Computed values

[r2SCAN+rVV10 with independent particles and HSE06's gap] galena (PbS), using the r2SCAN-rVV10 relaxed structure (remark: at long wavelengths): optical index n = 3.71, Δn = 0.000; vs experimental value: refractive index 4.1 (bulk)
[HSE06 hybrid DFT] BaFeF4 (Cmc21), using the r2SCAN-rVV10 relaxed structure (remark: on the structure from r²SCAN+rVV10, of the electrons alone, at long wavelengths): optical index n = 1.55, Δn = 0.0366